| compound | symmetry | functional | static permittivity that screens a point charge |
|---|---|---|---|
| SrMgCdP₂ | P2₁/c, monoclinic | r2SCAN | 14.9 |
| Ga₂Al₂GeSb₂Te | P222, orthorhombic | r2SCAN | 14.1 |
| BaBeTe₂ | I4/mcm, tetragonal | r2SCAN+rVV10 | 12.9 |
| Ca₂MgTeSe₂ | Immm, orthorhombic | r2SCAN | 16.0 |
| Ba₂ZrTiS₆ | Pc, monoclinic | r2SCAN+rVV10 | 145.4 |
| Si₃C₂ | Pnna, orthorhombic | r2SCAN | 10.9 |
| YBi₃S₆ | R3̄m, rhombohedral | r2SCAN+rVV10 | 26.7 |
| BiInSe₃ | R3m, rhombohedral | r2SCAN+rVV10 | 34.2 |
| LiCaLuMgS4 | P2/m | PBEsol | 16.0 |
| Ca₄MgSe₅ | I4/m, tetragonal | r2SCAN+rVV10 | 16.5 |
| Zn₂Ge₂AsP₃ | C2, monoclinic | r2SCAN | 12.8 |
| Ca4MgTe3Se2 | Immm | r2SCAN | 15.6 |
| Mg3HgBe4Te8 | P-4 | r2SCAN+rVV10 | 9.5 |
| CaLu₂ZrS₆ | C2/c, monoclinic | r2SCAN+rVV10 | 14.5 |
| Sr₂Si₅N₈ | Pmn2₁, orthorhombic | r2SCAN | 12.3 |
| Ca₃MgTe₂Se₂ | Pmm2, orthorhombic | r2SCAN | 15.6 |
| Pb₃Se₂S | Pnma, orthorhombic | r2SCAN+rVV10 | 216.9 |
| chalcopyrite zinc silicon arsenide | - | r2SCAN | 12.6 |
| SnGe25Si14 | P-4 | r2SCAN | 14.1 |
| zirconium(IV) nitride (Zr₃N₄) | R3̄m, rhombohedral | PBEsol | 58.3 |
| Hg₃Zn₂Be₅Te₁₀ | I4̄, tetragonal | r2SCAN | 12.3 |
| Hg3Cd2Be5Te10 | C2 | r2SCAN+rVV10 | 12.5 |
| Li₄Bi₃SbSe₈ | R3̄m, rhombohedral | r2SCAN+rVV10 | 166.3 |